Simulation summary

compound & system & functional & remark & result \\
\hline
reaction MoCpN(CO)* → MoCp(CO)* + N* on Mo(110) & - & optB88-vdW//rev-vdW-DF2 & this method puts whole depositions too far uphill; close to its periodic image, so may depend on the cell's size & reaction energy (each species adsorbed separately) 0.63 eV \\
SiI₃CH₃* dissociation into SiI₂CH₃* and I* on the Si-terminated C49-TiSi₂(021) surface (a < c < b) & - & optB88-vdW//rev-vdW-DF2 & not checked against measurements & reaction energy (each species adsorbed separately) -1.41 eV \\
surface decomposition of CH₃NC(CH₂)NCH₃* to CH₃NC(CH₂)NCH₂* + H* on the Si termination of NiSi₂(111) & - & r²SCAN+rVV10//rev-vdW-DF2 & not checked against measurements & reaction energy (each species adsorbed separately) 0.18 eV \\
the reaction SiN(C(CH3)(NCH3))(CH3)* → Me-amd* + Si* on Ru(10-15) & Me-amd: N,N'-dimethylacetamidinate & rev-vdW-DF2 & not checked against measurements & reaction energy (each species adsorbed separately) -0.46 eV \\
dimer-reconstructed Si(100)-(2×1) surface with each dimer atom capped by one F & etch step (*Si)2SiF2 → the surface without it + SiF2(g) (SiF2 leaving; once the site has reacted with 1 F2), lateral cell area of 1.18 nm² & RPBE//r²SCAN+rVV10 & r2SCAN+rVV10 missed its lab check on desorption & reaction energy (to the separated products) 1.97 eV; desorption energy of the gaseous product -0.12 eV \\
the reaction TaNCl3* → TaCl3* + N* on N-terminated ε-TaN(10-11) & - & optB88-vdW//rev-vdW-DF2 & this method puts whole depositions too far uphill & reaction energy (each species adsorbed separately) 0.89 eV \\
H-elimination step cyclo[CH₂CH₂CH₂CH₂CH]* → cyclo[CH₂CH₂CH₂CHCH]* + H* on a CoSi(100) slab with Co/Si termination & - & RPBE//rev-vdW-DF2 & not checked against measurements & reaction energy (each species adsorbed separately) 0.01 eV \\
CH₂NH₂_ad → CHNH₂_ad + H_ad on RhSi(011) (MnP-type, Si-terminated, axes b < a < c) & - & r²SCAN+rVV10//rev-vdW-DF2 & not checked against measurements & reaction energy (each species adsorbed separately) 0.46 eV \\
CH₃CH₂CH₂CH₃* → CH₃CH₂CH₂CH₂* + H* on the Ni/Si-terminated NiSi(010) surface (lattice parameters b < a < c) & - & RPBE//rev-vdW-DF2 & not checked against measurements & reaction energy (each species adsorbed separately) -0.27 eV \\
a-SiO_x with x = 1.5 (simulation cell: Si₄₄O₆₆) & reaction Si-Si + NH3 → Si-NH2 + H-Si of one molecule with one Si-Si bond, at one 2.36 Å bond picked for a low product, with the attacked Si bonded to 2 O and 2 Si, and the leaving Si to 2 O and 2 Si at angles of 97°, 115° and 117° to the bond & r²SCAN+rVV10 & this method missed its lab check on reaction energies; the glass is a bond-switching model & reaction energy (from the free gas and the empty glass, negative if favourable) -1.65 eV \\
amorphous SiO₂ with 4.1 OH per 100 Å² of surface & reaction [C4H7O2]* + MoCl5 → Cl* + [C4H7O2]MoCl4 at a full inhibitor layer of butanoic acid (bound by nPrCOOH + OH* → C4H7O2* + H2O; 3.4 per nm²), lateral cell area: 1.45 nm² & rev-vdW-DF2//r²SCAN+rVV10 & not checked against measurements; one patch of a glass that a learned potential made; the slab has a lower form & reaction energy (from the separated reactants to the adsorbed products) -0.88 eV \\
the reaction AlHI2* → AlI2* + H* on Al-terminated θ-CuAl2(001) & - & r²SCAN+rVV10//rev-vdW-DF2 & this method puts whole depositions too far uphill & reaction energy (each species adsorbed separately) 0.20 eV \\